Calculated properties

| formula | symmetry | system | method | remark | result |
|---|---|---|---|---|---|
| elemental silicon | Fd-3m | (111) cleavage through a layer of substitutional Mg on Si sites, Mg coverage 1.95 atoms nm⁻² or 1 per 4 primitive 1×1 cells, no net cell charge, cleavage through a 2.36 Å interlayer gap | DFT-r2SCAN | not checked against measurements; may depend on the slab's thickness; less certain, as the guest may lift the face's reconstruction | change in relaxed work of separation per Mg atom (bulk-to-surface segregation energy, negative if embrittling) -2.56 eV; relative change in relaxed work of separation with respect to the pure crystal -26.4 %; energy per unit cross-sectional area to cleave into two relaxed surfaces 2.23 J/m² |
| amorphous In-Ga oxide (In:Ga = 1:5) | - | O atom (neighbours Ga at 1.85 Å (which has 4 O), Ga at 1.87 Å (3 O), In at 2.14 Å (6 O); 2.6 Å from the defect) at an O vacancy (charge +1; the missing O was bonded to 3 Ga; nearest metals Ga at 1.5 Å, Ga at 2.4 Å, Ga at 2.7 Å, Ga at 2.8 Å and Ga at 3.1 Å) | LAK on r²SCAN geometries | a learned potential made the glass; it may ionize in a larger cell; this form is never the stable one in HSE06 | spin-up minus spin-down s-electron count in the atomic PAW sphere 0.013 electrons; p contribution to the atom's net spin in its projector augmented-wave (PAW) sphere 0.051 electrons |
| interstitial O in amorphous In-Ga-Zn-O with an In:Ga:Zn atomic ratio of 1:3:6 | - | averaged over sites | DFT-r2SCAN | a learned potential made the glass; not checked against measurements, and a related check on crystals missed; the RPA puts such levels lower in energy | (0/2-) defect level below the bottom of the conduction band 0.98 eV |
| gaseous Mo(CO)5(PMe3) | - | name: pentacarbonyl(trimethylphosphine)molybdenum | B2GP-PLYP-D3(BJ)//ωB97X-D3(BJ) | not checked against measurements; an electronic state is unsure; more diffuse functions might bind the anion more; the ion is at best metastable; a dipole-bound anion wouldn't show in this basis | AEA -0.11 eV |
| HCl/Y2O3(111) (bixbyite phase, coverage 3.1 nm⁻², clean starting surface) | - | 1.94 nm² surface cell | r²SCAN+rVV10 | a rebuilt layer, which a real surface needn't reach | mean atoms-in-molecules (AIM) charge by Bader partitioning for added H with O coordination number 1 0.57 e; average H–O distance for added H with 1 bonded O neighbours 0.962 angstrom |
| interstitial N inside the layer in free-standing monolayer WSi2N4 | - | - | r²SCAN+rVV10 | the same atoms are lower as another defect; not checked against measurements | binding energy of the free neutral atom to the sheet (positive if bound) -1.29 eV |
| substitutional Ag atom in the topmost atomic layer of the stepped Rh(211) surface | - | - | rev-vdW-DF2 | - | Ag height above the topmost atoms of the clean surface 0.29 angstrom; displacement Δr of Ag from its nominal lattice site 0.30 angstrom; shortest Ag–Rh distance 2.79 angstrom; QTAIM charge of Ag 0.02 e; maximum host-atom displacement 0.08 angstrom |
| wurtzite aluminium nitride | - | migration of the B_Al–V_Al pair, path: the lowest for long-range travel within one plane, charge -3 | DFT-r2SCAN | a rival form or path lies close; not checked against measurements | activation volume for migration (positive when the barrier increases with pressure) 0.8 Å^3; dE_m/dε for in-plane biaxial strain, (001) plane (ε > 0 in tension) 27 meV/%; lowest (signed) strain coefficient of the migration energy among orientations, under uniaxial tension along [100] -41 meV/%; (∂Em/∂ε)_max over orientations, uniaxial stress along [100], tension positive 39 meV/% |
| amorphous oxide with a metal composition of In:Ga:Zn = 2:1:1 | - | In atom (bonded to 6 O at 2.13 to 2.34 Å), quenched structure 3, no defects | r²SCAN with semicore states | such values missed their lab check, which had only other elements; a learned potential made the glass | quadrupole coupling constant C_Q of ¹¹⁵In 231 MHz |
| thiophene adsorbed on fluorinated α-Al2O3(0001), with 15.3 bridging F per nm² | - | coverage 0.73 per nm², intact | rev-vdW-DF2//r²SCAN+rVV10 | not checked against measurements | adsorbate binding energy Eb (more negative = stronger binding) -0.29 eV |
| hydroxylated ZrO2(-111) in the monoclinic phase, with 4.5 bridging OH/nm² | - | ethanol adsorbed, 1.33 nm² supercell | transition-state theory on HSE06-D3(BJ)//r²SCAN+rVV10 | not checked against measurements; includes a rearrangement of the surface | Ea(molecular desorption, 250 °C) in the Arrhenius rate law 1.37 eV; 150 °C rate constant for desorption as the intact molecule, as log10(k/s⁻¹) 0.8; 250 °C rate constant for desorption as the intact molecule, as log10(k/s⁻¹) 4.0; 350 °C rate constant for desorption as the intact molecule, as log10(k/s⁻¹) 6.1; 450 °C rate constant for desorption as the intact molecule, as log10(k/s⁻¹) 7.6 |
| two-atom system of uncharged Ar and Rb in free space | - | energetically lowest electronic state obtained | scalar-relativistic r²SCAN | - | energy of the highest occupied orbital at an internuclear distance of 3 Å -2.33 eV; energy of the highest occupied orbital at an internuclear distance of 3.25 Å -2.35 eV; energy of the highest occupied orbital at an internuclear distance of 3.5 Å -2.38 eV |
| GaAs (F-43m) with Si on 1.56% of the Ga sites (3.4×10²⁰ cm⁻³) | - | periodic array of neutral dopants, at the undoped r2SCAN lattice, no spin-orbit coupling | LAK on r²SCAN geometries | the same calculation in HSE06 missed its lab check | Burstein–Moss shift of the undoped host at the same electron concentration in the rigid-band approximation 0.524 eV; m*_opt (undoped host, rigid bands, same electron concentration) 0.191 m₀; unscreened ħω_p (undoped host, rigid bands, same electron concentration) 1.58 eV |
| amorphous HfO2 film surface with an areal OH density of 6.7/nm² | - | reaction [C11H19O2]* + HfCp(NMe2)3 → NMe2* + [C11H19O2]Hf(C5H5)(NMe2)2* (HfCp(NMe2)3 = (cyclopentadienyl)tris(dimethylamido)hafnium) at a full inhibitor layer of 2,2,6,6-tetramethyl-3,5-heptanedione (enol) (bound by Hthd + OH* → C11H19O2* + H2O; 1.7 per nm²), less one molecule per cell,, lateral cell area 1.19 nm², under 10 Pa of gas | transition-state theory on ωB97M-V//r²SCAN+rVV10 | not checked against measurements; a product has no bond to the surface, and might desorb; from a constrained structure, not a true saddle; one patch of a glass that a learned potential made; with estimated vibrations | log10 of the net rate per site in s⁻¹ at 150 °C, for this reaction in the absence of competing ones -21.2; log10 of the net rate per site in s⁻¹ at 250 °C, for this reaction in the absence of competing ones -17.9; log10 of the net rate per site in s⁻¹ at 350 °C, for this reaction in the absence of competing ones -15.7 |
| Rh3La | P63/mmc | DFT-r2SCAN optimised crystal structure | PBEsol + Boltzmann transport with a constant mean free path | the same calculation in r2SCAN missed its lab check | ordinary RH at 295 K (H ∥ a, low-field limit, negative if electron-like) -2.46 ×10⁻¹⁰ m³/C; ordinary part of the weak-field Hall coefficient at 295 K for H//c (RH < 0 if electron-like) 2.68 ×10⁻¹⁰ m³/C; directionally averaged low-field Hall coefficient R0 at T = 295 K -0.745 ×10⁻¹⁰ m³/C |
| the reaction CH2N* → HCN* + H* on Al/Ni-terminated NiAl(110) | - | - | RPBE//rev-vdW-DF2 | - | intrinsic activation energy of the surface step, from the adsorbed reactant 1.44 eV |
| Au_3 cluster on the clean wurtzite ZnO(10-10) surface | - | lowest-energy non-flat-lying structure | r²SCAN+rVV10 | - | minimum intra-cluster Au-Au bond length 2.54 angstrom; nearest-neighbour distance to surface O 2.08 angstrom; cluster charge by Bader (QTAIM) partitioning -0.03 e; ms of the cluster (Hirshfeld, net) 0.6 μB; cluster/support interaction energy with the isolated cluster kept at its adsorbed geometry (positive for attraction) 3.33 eV |
| wurtzite gallium(III) nitride | P63mc | substitutional Re on the Ga site (ReGa), energetically preferred configuration in each charge state | DFT-r2SCAN | not checked against measurements | (2+/1+) defect level above the top of the valence band 1.61 eV; ∂(ε(+2/+1) − E_VBM)/∂P -9 meV/GPa; pressure coefficient of EC − ε(+2/+1) 45 meV/GPa |
| CHNH2* → CHNH* + H* on Al/Rh-terminated RhAl(110) | - | - | rev-vdW-DF2 | not checked against measurements | surface reaction energy ΔE, each adsorbate in its own cell -0.40 eV |
| Σ3(110)/(114)[1-10] asymmetric tilt GB in diamond cubic C | - | - | DFT-PBEsol | not checked against measurements; may depend on the cell's size | work of separation 8.82 J/m² |
| gas-phase reaction SiH3CH3 → SiH2CH3 + H | - | - | ωB97M-V//PBE0-D3(BJ) | not checked against measurements | reaction enthalpy ΔrH at T = 298 K 390.9 kJ mol⁻¹ |
| gaseous Nb((CH3)3CNH)F4 | - | - | ωB97X-D3(BJ) | - | electric dipole magnitude 3.91 D |
| CH3N(CH2)CH2CHN(CH2)CH3(a) → CH3NCH2CHN(CH2)CH3(a) + CH2(a), CoSi(100), Co/Si termination | - | - | harmonic transition-state theory on RPBE//rev-vdW-DF2 | - | log10 of the forward rate constant in s⁻¹ at 200 °C 3.5; log10 of the forward rate constant in s⁻¹ at 300 °C 5.2; log10 of the forward rate constant in s⁻¹ at 400 °C 6.5; log10 kb (s⁻¹ per site, unit coverages) at 300 °C 0.9 |
| bimolecular gas-phase exchange WOCl4 + SiH2I2 → WOCl3I + SiH2ClI | - | - | r²SCAN-D4//ωB97X-D3(BJ) | not checked against measurements | enthalpy of activation at 298 K (singlet pathway, from separated reactants) 80.3 kJ mol⁻¹ |
| α-cristobalite SiO2(101) with 4.9 single silanols per nm² | - | band of the Ru-C stretch of CH bonded to two C and Ru (mixed with the skeletal bend at Ru bonded to five C and two O; skeletal bend at CH bonded to two C and Ru; one mode per cell) at the reacting site after the step O-H* + Ru(EtCp)(dmpd) → O-Ru(EtCp)* + Hdmpd (dmpd = 2,4-dimethylpentadienyl), 1.6 nm² cell | r²SCAN+rVV10 | the product may have lower forms | mean length of the bonds involved in the stretch 2.115 angstrom; longitudinal interatomic force constant (Cartesian IFC) of the bond 8.7 eV/Å² |
| the gas-phase dissociative electron attachment e⁻ + InCl2(NSi2H6) → InCl2 + NSi2H6⁻ | - | - | B2GP-PLYP-D3(BJ)//ωB97X-D3(BJ) | not checked against measurements | thermodynamic threshold (T = 0 K) 0.39 eV |
| the reaction HCN* → CH* + N* on N-terminated ε-TaN(10-11) | - | - | harmonic transition-state theory on rev-vdW-DF2 | this method missed its lab check on barriers; the barrier may be too low, as DFT didn't follow the whole path | log10 of the forward rate constant in s⁻¹ at 200 °C -8.4; log10 of the forward rate constant in s⁻¹ at 300 °C -4.6; log10 of the forward rate constant in s⁻¹ at 400 °C -1.9; log10 kb (s⁻¹ per site, unit coverages) at 300 °C -8.9; log10 of the reactive uptake coefficient per gas-surface collision at T = 300 °C 0.0 |
| polar orthorhombic (Pca21) Hf0.5Zr0.5O2 with Y on 6.25% of the cation sites, Gd on 6.25% of the cation sites and compensating vacancies on 3.12% of the O sites | - | stress-free, one quasi-random Hf14Zr14Y2Gd2O62 cell, lowest unconstrained path found for polarization reversal in 32 formula units | r²SCAN+rVV10 | not checked against measurements | switching barrier Eb 63.6 meV per formula unit |
| amorphous ternary oxide containing gallium and zinc in a mole ratio of 1 to 5 | - | O vacancy (charge +1; the missing O was bonded to 4 Zn; nearest metals Zn at 1.8 Å, Zn at 1.9 Å, Zn at 2.0 Å, Zn at 2.4 Å and Zn at 3.1 Å) | LAK on r²SCAN geometries | not checked against measurements; a learned potential made the glass; this form is never the stable one in HSE06 | standard deviation of the full EPR spectrum due to In, Ga and H hyperfine splittings 1.5 mT; overall ESR hyperfine broadening from In, Ga and H nuclei (standard deviation σ, single dominant nucleus excluded) 1.3 mT; spin participation ratio (as a fraction of a cell of about 150 atoms) 0.062 |
| vitreous InGaZnO4 | - | reaction Ga-O + H2 → Ga-H + H-O of one molecule with one Ga-O bond, at one 1.84 Å bond picked for a low product, with the attacked Ga bonded to 4 O, and the leaving O to 2 Ga and 1 Zn at angles of 89° and 96° to the bond, in the product | r²SCAN+rVV10 | a learned potential made the glass; other bonds change too; reducing the cations instead may be far more favourable | distance of the departing oxygen atom from the attacked gallium atom 2.71 angstrom; internuclear distance r between the target gallium and the molecule's hydrogen atom that attacks it 1.56 angstrom; interatomic distance between the reacting molecule's attacking H and the migrating H 3.22 angstrom; internuclear distance r from the migrating H to the leaving-group O 0.99 angstrom |
| tetragonal P42/nmc phase of ZrO2 with 6.25% Ce on cation sites, the dopants filling neighbouring cation planes one after another, planes normal to the polar phase's b axis | - | no applied stress or strain, modeled with a Zr30Ce2O64 cell | r²SCAN+rVV10 | not checked against measurements | arithmetic mean of the Voigt and Reuss bulk moduli 192 GPa; modulus of rigidity (Hill average) 76 GPa |
| gas-phase reaction Ga(NMe2) → GaH + MeN=CH2 | - | - | transition-state theory on r²SCAN-D4//PBE0-D3(BJ) | not checked against measurements; the saddle lies below the separated products | log10 of the high-pressure-limit rate constant in s⁻¹ at 200 °C -3.2; log10 of the high-pressure-limit rate constant in s⁻¹ at 300 °C 0.4; log10 of the high-pressure-limit rate constant in s⁻¹ at 400 °C 2.6 |